coherent epitaxial Mo film on Rh(100), 3 monolayers by r2SCAN+rVV10 → WF 4.78 eV, min. distance, first deposited layer to substrate rhodium atoms 2.69 Å, net atomic charge from Bader analysis, per first-layer atom 0.39 e, size of the outermost atomic layer's Hirshfeld spin moment, per atom 0.00 μ_B, Ed − EF of the surface layer -0.19 eV
wurtzite AlN with Zn on 8.33% of the cation sites and Ti on 8.33% of the cation sites, (0001) film at -1% biaxial strain, one quasi-random Al40Zn4Ti4N48 cell, single domain by r2SCAN+rVV10 (remark: this method missed its lab check) → effective thin-film piezoelectric coefficient d33,f (substrate-clamped, along the surface normal) 4.19 pm/V
3C-SiC in F-43m, No. 216, silicon–carbon divacancy (VSi–VC), 3C polytype, charge 0, spin 1, about C3v symmetry, nucleus: C with 4 Si at 1.88 to 1.91 Å, 2.98 Å from the atom with the most spin, mean of 6 alike by DD-PBE0 on HSE06 geometries → ¹³C Fermi contact term a 6.11 MHz, dipolar ¹³C hyperfine coupling constant T (A∥ = a_iso + 2T) 1.67 MHz, ∫(ρ↑ − ρ↓) dV over the atom's Voronoi cell 0.030 electrons
diamond cubic Si in Fd-3m, B on Si's site next to N on Si's site, charge 0, C3v symmetry by HSE06 at r2SCAN's lattice → ⟨d(N–Si)⟩ (defect N, 3 neighbors, 64-site cell, 1 k-point) 1.849 Å, ⟨d(B–Si)⟩ (defect B, 3 neighbors, 64-site cell, 1 k-point) 2.041 Å
gaseous InMe(NMe2)2⁻, doublet, anion of: bis(dimethylamido)(methyl)indium by ωB97X-D3(BJ) → distance from central In to ligand C 2.212 Å, distance from central In to ligand N 2.136 Å, smallest angle subtended at indium by its carbon and nitrogen neighbours 107 °, largest carbon–indium–nitrogen bond angle 108 °, N–In–N angle 103 °
amorphous InGaZnO4, Ga atom (bonded to 5 O; to 6 O without the defect; 2.36 Å from the defect) at an O vacancy (charge 0; the missing O was bonded to 2 In and 2 Ga; nearest metals In at 1.6 Å, Ga at 2.0 Å, Ga at 2.4 Å, In at 2.6 Å and Zn at 2.9 Å) by r²SCAN (remark: such values missed their lab check; a learned potential made the glass) → gallium-71 quadrupolar coupling C_Q 14.1 MHz, EFG tensor asymmetry 0.62
a free-standing (100) film of 6 cation layers cut from monoclinic (P21/c) HfO2, with 4 H2O taken up on each face per 27 Å² cell by r2SCAN+rVV10 (remark: not checked against measurements) → bond length averaged over cation layer 1 as counted from each of the two surfaces 2.124 Å, bond length averaged over cation layer 2 as counted from each of the two surfaces 2.127 Å, bond length averaged over cation layer 3 as counted from each of the two surfaces 2.125 Å
amorphous indium-zinc oxide (1:5 In:Zn), O atom (bonded to 1 In and 3 Zn; to 4 Zn without the defect; 2.11 Å from the defect) at an O vacancy (charge +2; the missing O was bonded to 2 In and 2 Zn; nearest metals In at 1.8 Å, Zn at 2.2 Å, Zn at 2.5 Å, In at 2.9 Å and Zn at 3.2 Å) by HSE06 on r2SCAN geometries (remark: such values missed their lab check; a learned potential made the glass) → ¹⁷O C_Q -3.66 MHz
*WOF4 + *B → *WOF3 + *BF on W(110) by rev-vdW-DF2 → r(W···F) of the scissile bond in the transition structure 2.00 Å, F-B bond length in the transition state (forming bond) 1.96 Å, transition-state imaginary-mode wavenumber with immobile slab atoms, sign dropped 269 cm^-1, q_ads(TS), net Bader charge -2.16 e, ΔZPE‡ (forward) -0.04 eV
low quartz (SiO2), oxygen interstitial paired with an oxygen interstitial (O(i)–O(i)), charge -1, spin 1/2, about C1 symmetry, nucleus: Si with 4 O at 1.59 to 1.63 Å, 3.21 Å from the atom with the most spin by r2SCAN on HSE06 geometries → ∫(ρ↑ − ρ↓) dV over the atom's Voronoi cell 0.000 electrons
monoclinic Ga2O3, chromium at the gallium position (CrGa), charge +1, spin 1, on the Ga site with 6 O at a mean 2.00 Å, about Cs symmetry, nucleus: O with 1 Cr at 1.85 Å and 2 Ga at 1.89 Å, 1.85 Å from the atom with the most spin by HSE → atomic p spin population ρp (PAW sphere) -0.056 electrons
pristine Ru(0001), reaction [C4H11O3P]* + Ru(dmbd)(CO)3 → [C4H11O3P]Ru(dmbd)(CO)2* + CO (Ru(dmbd)(CO)3 = tricarbonyl(2,3-dimethylbutadiene)ruthenium) at a full inhibitor layer of butylphosphonic acid (bound by BuPO3H2 → PC4H10O3* + ½ H2; 5.7 per nm²), less one molecule per cell,, 1.57 nm² cell, gas at 10 Pa by transition-state theory on rev-vdW-DF2//r2SCAN+rVV10 (remark: not checked against measurements; a higher saddle may lie on the way; a spectator ligand has slipped on or left its metal; the reference layer relaxed to a lower form; with estimated vibrations) → Arrhenius activation energy of the surface reaction starting from the adsorbed state at 250 °C 3.05 eV, log10 of the forward rate constant from the adsorbed state (s⁻¹) at 250 °C -17.6, log10(k_rev/s⁻¹) at 250 °C 11.0, log10 of the reactive sticking probability at 250 °C -33.7
Al2O3 on InGaZnO4 (both amorphous), O atom (bonded to 2 Ga at 1.83 to 1.91 Å and 1 Zn at 2.08 Å; 1.0 Å into the amorphous InGaZnO4 from the interface) in a stack by HSE (remark: one small model of the interface) → ground-state IAO charge of O -0.89 e
amorphous Al2O3 film surface with an areal OH density of 7.2/nm², reaction O-H* + Mo(MeCp)(CO)2(NO) → O-Mo(CO)2(NO)* + MeCpH (Mo(MeCp)(CO)2(NO) = dicarbonyl(methylcyclopentadienyl)(nitrosyl)molybdenum) at a full inhibitor layer of acetic acid (bound by AcOH + OH* → C2H3O2* + H2O; 5.4 per nm²), 1.11 nm² cell by r2SCAN+rVV10 (remark: not checked against measurements; one patch of a glass that a learned potential made; the reference layer relaxed to a lower form; the slab has a lower form) → transition-state energy relative to the separated reactants 2.31 eV, transition-state energy relative to the adsorbed state 3.01 eV, change in transition-state energy due to the inhibitor (inhibited − uninhibited, most favorable site on each) 2.12 eV, energy of the adsorbed products relative to the separated reactants 1.75 eV, energy of the separated products relative to the separated reactants 2.19 eV
amorphous In-Ga oxide (In:Ga = 1:5), Ga atom (bonded to 4 O; 3.71 Å from the defect) at an O vacancy holding one H (charge +1; as H on metal; the missing O was bonded to 1 In and 2 Ga; nearest metals Ga at 1.8 Å, In at 2.2 Å, Ga at 2.3 Å, Ga at 3.4 Å and Ga at 3.7 Å) by LAK on r2SCAN geometries (remark: such values missed their lab check; a learned potential made the glass) → gallium-71 quadrupolar coupling C_Q 23.1 MHz
clean (100)-oriented TiN surface, reaction MeSH → CH3S* + H* (by C-H scission, with the H going to the surface's N; MeSH = methanethiol), 1.16 nm² cell, gas at 10 Pa by transition-state theory on optB88-vdW//r2SCAN+rVV10 (remark: r2SCAN+rVV10 missed its lab check on sticking probabilities; the product can fall back, so it assumes a further step that takes 1 s; with estimated vibrations) → log10 of the net turnover frequency in s⁻¹ at 150 °C, neglecting competing reactions -16.6, log10 of the net turnover frequency in s⁻¹ at 250 °C, neglecting competing reactions -15.8, log10 of the net turnover frequency in s⁻¹ at 350 °C, neglecting competing reactions -15.3, log10 of the net turnover frequency in s⁻¹ at 450 °C, neglecting competing reactions -14.8